DFT results

| crystal | method | result |
|---|---|---|
| single Fe atom adsorbed on clean MgO(100) | r2SCAN+rVV10 | minimum adatom–O distance at the TS of the lowest-barrier hop 2.31 angstrom; z_TS − z_top(clean) for the lowest-barrier hop 1.90 angstrom; Bader charge at the saddle point of the lowest-barrier hop -0.05 e; magnitude of the adatom's Hirshfeld spin moment at the transition state of the lowest-barrier hop 3.83 μ_B |
| single Ag atom adsorbed on clean RuO2(110) | rev-vdW-DF2 | nearest-neighbor O distance at the lowest-energy site 2.18 angstrom; vertical adatom height in the most favourable adsorption site, referenced to the clean surface's outermost atom 1.26 angstrom; q_Bader at the most stable adsorption site 0.41 e; Hirshfeld spin moment (absolute value) of the adsorbed atom at its global-minimum adsorption site 0.00 μ_B |